Pt8Cd in I4/mmm | DFT-r2SCAN | electronic density of states near the Fermi level (within about 0.2 eV): 0.993 states/eV per atom
TaCo2 in Fd-3m | AM05 | net magnetization: 0.2 Bohr magnetons per atom